At the GGA-PBE level, HfC (space group P63/mmc) shows a mass density of 10.64 g/cm³, an average nearest-neighbor distance of 2.222 Å and a mean Hf–neighbor distance (4 nearest neighbors) of 2.246 Å. In the lab, HfC (fcc, Fm-3m) shows a density of 12.67 g/cm³.
According to PBEsol+D3(BJ)-ATM, a sheet of TlGaTeS (space group R3m) (2 layers) has an energy of cleavage of 0.5 J/m2.